Calculated properties

With ωB97X-D3(BJ), we obtain for the transition state of the gas-phase reaction HfI4 + cyclo[CH2SiH2CH2SiH2] → Hf(CH2SiH2CH2SiH2I)I3 (singlet path; second reactant: a molecular model of a carbosilane ring of two Si; surface modeled: a low-k organosilicate) (remark: another of the model's groups binds in the highest saddle, which may lie too low) a Hf···I separation in the bond undergoing cleavage of 2.88 Å, a breaking-bond Hf-I MBO of 0.63, a Si···C separation in the bond undergoing cleavage of 2.18 Å, a breaking-bond Si-C MBO of 0.57, a Hf-C distance (forming bond) of 2.37 Å and a Mayer bond order of the developing hafnium–carbon bond of 0.56.